Simulation summary

Q: What does DFT-r2SCAN give for an In atom (neighbours O at 2.04, 2.07, 2.10, 2.19 and 2.45 Å; nearest metal Zn at 2.87 Å; 6.17 Å from the defect) at an O vacancy holding one H (charge 0; as H on metal; the missing O was bonded to 2 In and 1 Zn; nearest metals In at 2.0 Å, Zn at 2.1 Å, In at 2.6 Å, Ga at 3.2 Å and Ga at 3.3 Å) in a-InGaZnO4 cooled at a rate of 270 × 10¹² K/s (remark: not checked against measurements; a learned potential made the glass; it may ionize in a larger cell; this method's Ga and In couplings were 30 to 70% too small in two measured radicals; the isotropic part lacks core polarization; this form is never the stable one in HSE06)?
A: The ¹¹⁵In Fermi contact hyperfine coupling is 219 MHz, the ¹¹⁵In hyperfine coupling tensor principal component (smallest in magnitude) is 216 MHz, the principal hyperfine parameter Aii of ¹¹⁵In (second largest in magnitude) is 216 MHz and the largest-magnitude principal value of the ¹¹⁵In hyperfine tensor is 224 MHz.